1. TaWGe [P-62m], (10-10) surface, 12.2 Å film: r2SCAN+SOC near-Fermi-level density of states (DOS, window half-width ≈ 0.2 eV) 0.498 states/eV per atom
2. orthorhombic Ca2AlSi [Amm2, No. 38], (010) facet, 6.6 Å slab: HSE06 near-Fermi-level density of states (DOS, window half-width ≈ 0.2 eV) 0.428 states/eV per atom
3. monoclinic Hf2TaS5Te [Cm, No. 8], freestanding sheet, 2 monolayers: r2SCAN+D3(BJ) near-Fermi-level density of states (DOS, window half-width ≈ 0.2 eV) 0.327 states/eV per atom
4. tetragonal Mg3ZnIn2 [P4/mmm, No. 123], (110) facet, 4.4 Å slab: PBEsol near-Fermi-level density of states (DOS, window half-width ≈ 0.2 eV) 0.553 states/eV per atom
5. tetragonal CaHf2Ir2 [I4/mmm, No. 139], (100) facet, 8.8 Å slab: EV93 near-Fermi-level density of states (DOS, window half-width ≈ 0.2 eV) 0.821 states/eV per atom
6. hexagonal WMoGe2 [P-6m2, No. 187]: r2SCAN near-Fermi-level density of states (DOS, window half-width ≈ 0.2 eV) 0.314 states/eV per atom, Fermi velocity averaged over the Fermi surface 4.489 10⁵ m/s
7. trigonal La2Pt3NiIn2 [P3m1, No. 156], (11-20) facet, 11.4 Å slab: r2SCAN+rVV10 near-Fermi-level density of states (DOS, window half-width ≈ 0.2 eV) 0.481 states/eV per atom
8. tetragonal CaRuCoSi2 [I-4m2, No. 119], (100) facet, 8.0 Å slab: HSE06 near-Fermi-level density of states (DOS, window half-width ≈ 0.2 eV) 0.350 states/eV per atom